Simulation summary

According to DFT-r2SCAN, a Zn atom (bonded to 3 O and 1 H; to 3 O without the defect; 1.72 Å from the defect) at interstitial H (charge -1; as H on metal; nearest metals Zn at 1.7 Å, Zn at 1.7 Å, Ga at 3.3 Å, Zn at 3.5 Å and In at 3.7 Å) in amorphous InGaZnO4 of low density (5.53 g/cm³) (remark: such values missed their lab check; a learned potential made the glass; usually not the lowest form at this charge) has an electric quadrupole interaction constant C_Q(⁶⁷Zn) of -15.1 MHz and a quadrupolar asymmetry of 0.33.
At the HSE06 on r2SCAN geometries level, a Zn atom (bonded to 5 O at 1.95 to 2.14 Å) in amorphous Ga-Zn oxide (Ga:Zn = 5:1) (defect-free, quenched sample 2) (remark: such values missed their lab check; a learned potential made the glass) shows an electric quadrupole interaction constant C_Q(⁶⁷Zn) of 27.6 MHz.
According to r2SCAN with semicore states, a Zn atom (bonded to 4 O at 1.93 to 2.14 Å) in amorphous InGaZnO_x (In/Ga/Zn molar ratio 1/1/4) (sample 1, generated by quenching, no defect introduced) (remark: such values missed their lab check; a learned potential made the glass) has an electric quadrupole interaction constant C_Q(⁶⁷Zn) of 34.6 MHz.
At the r2SCAN with semicore states level, a Zn atom (bonded to 4 O at 1.88 to 2.02 Å) in amorphous indium-zinc oxide (1:1 In:Zn) (sample 3, generated by quenching, no defect introduced) (remark: such values missed their lab check; a learned potential made the glass; the sign means little, as η is near 1) shows an electric quadrupole interaction constant C_Q(⁶⁷Zn) of -16.7 MHz.
According to DFT-r2SCAN, a Zn atom (bonded to 4 O; 3.75 Å from the defect) at an O vacancy (charge +2; the missing O was bonded to 1 In, 2 Ga and 1 Zn; nearest metals Zn at 2.3 Å, In at 2.6 Å, Ga at 2.8 Å, Ga at 2.9 Å and Ga at 3.1 Å) in amorphous InGaZnO_x (In/Ga/Zn molar ratio 1/3/6) (remark: such values missed their lab check; a learned potential made the glass) has an electric quadrupole interaction constant C_Q(⁶⁷Zn) of 42.0 MHz and a quadrupolar asymmetry of 0.11.
At the LAK on r2SCAN geometries level, a Zn atom (bonded to 4 O; 3.41 Å from the defect) at interstitial H (charge -1; as a hydroxyl; nearest metals Ga at 2.3 Å, Ga at 2.4 Å, Zn at 2.6 Å, Zn at 2.6 Å and Zn at 2.6 Å) in amorphous InGaZnO_x (In/Ga/Zn molar ratio 2/1/1) (remark: such values missed their lab check; a learned potential made the glass; it may ionize in a larger cell; metals trap two of the electrons, and in HSE06 such forms are almost never as stable as charge +1; the sign means little, as η is near 1) shows an electric quadrupole interaction constant C_Q(⁶⁷Zn) of -17.2 MHz.
At the HSE06 on r2SCAN geometries level, a Zn atom (bonded to 4 O at 1.90 to 2.09 Å) in amorphous InGaZnO_x (In/Ga/Zn molar ratio 1/1/2) (sample 3, generated by quenching, no defect introduced) (remark: such values missed their lab check; a learned potential made the glass) shows an electric quadrupole interaction constant C_Q(⁶⁷Zn) of 28.2 MHz.
At the HSE06 on r2SCAN geometries level, a Zn atom (bonded to 4 O at 1.91 to 2.06 Å) in amorphous InGaZnO_x (In/Ga/Zn molar ratio 2/1/2) (sample 3, generated by quenching, no defect introduced) (remark: such values missed their lab check; a learned potential made the glass) shows an electric quadrupole interaction constant C_Q(⁶⁷Zn) of 20.0 MHz.